Calculated properties

1. CsTcHCl6 (Cm): r²SCAN+rVV10 shifted to the HSE06 gap refractive index at 589 nm (at 38° from c) 1.83, refractive index at 589 nm (along b) 1.93, refractive index at 589 nm (at 48° from a) 2.00
2. tetragonal LiMnO$_2$: r²SCAN+U electron density of states mass 4.4 m_e, effective density of conduction states at 300 K 2.3e+20 per cm³, distance to the next conduction band of its spin 0.03 eV, hole mass 2.6 m_e, hole density of states mass 3.8 m_e, effective density of valence states at 300 K 1.9e+20 per cm³